* orthorhombic InSbS3(001) covered by cubic CoSi2(111): r²SCAN+rVV10 shortest distance across 2.18 Å, interface dipole 0.0509 eV
* tetragonal LaSF(001) covered by cubic Pt(100): r²SCAN+rVV10 shortest distance across 2.39 Å, interface dipole 1.09 eV
* tetragonal Ba2OTe(001) covered by hexagonal Zr(0001), fit 2: r²SCAN+rVV10 shortest distance across 3.04 Å, interface dipole 2.44 eV
* C2/m TiO(001) on Pnna BiTaO4(010): r²SCAN+rVV10 shortest distance across 1.75 Å, interface dipole 0.223 eV
* orthorhombic LiC(101) covered by hexagonal C(0001): r²SCAN+rVV10 shortest distance across 2.90 Å, interface dipole -0.260 eV
* cubic CdTe(110) covered by trigonal Ta2C(0001): r²SCAN+rVV10 shortest distance across 2.76 Å, interface dipole 0.959 eV
* SiO2(001) (I-42d) covered by tetragonal TiAl3(001): r²SCAN+rVV10 shortest distance across 1.81 Å
* cubic Si(111) covered by trigonal CaCd2As2(0001): r²SCAN+rVV10 shortest distance across 2.44 Å
* cubic BP(110) covered by cubic NiSi2(110): r²SCAN+rVV10 shortest distance across 2.02 Å, interface dipole -0.475 eV
* cubic LaAlO3(110) covered by cubic ErMg(110): r²SCAN+rVV10 shortest distance across 2.12 Å, interface dipole 0.995 eV
* tetragonal Ga2Te5(100) covered by hexagonal Mg(10-10): r²SCAN+rVV10 shortest distance across 2.70 Å, interface dipole -1.32 eV
* tetragonal Ba2ZrS4(001) covered by hexagonal LiPd(0001): r²SCAN+rVV10 shortest distance across 2.43 Å, interface dipole 1.78 eV